We ran PBEsol+SOC on Pd2ZnAl [P4/mmm, tetragonal] (lattice fixed to that of Pd2AuAl) and found that its theoretical band gap is 0.00 eV.

We ran r2SCAN+SOC on TiCu2Ga [P4/mmm, tetragonal] and found that its energy of formation is -0.17 eV/atom.